Calculated properties

According to MACE-MPA-0 (machine-learned potential), Ir8Ga (space group I4/mmm) has a shear modulus (Hill average) of 157.2 GPa, a Young's modulus (Hill average) of 412.7 GPa, an elastic constant C11 of 578.5 GPa, an elastic constant C12 of 233.2 GPa, an elastic constant C13 of 283.7 GPa and an elastic constant C33 of 556.0 GPa. At the PET-OMAD-S (machine-learned potential) level, GaAl6P2As5 (space group Imm2) shows a shear modulus (Hill average) of 37.96 GPa, a Young's modulus (Hill average) of 96.62 GPa, a Poisson's ratio (Hill average) of 0.273, a Vickers hardness (empirical estimate) of 5.732 GPa, a longitudinal speed of sound in a polycrystal of 5.824 km/s and a transverse speed of sound in a polycrystal of 3.256 km/s.